{"compound": "TaSnSSe3", "space_group": "P3m1, No. 156", "method": "DFT-LDA", "density of states N(E) averaged over approximately EF ± 0.4 eV [states/eV per atom]": 0.358}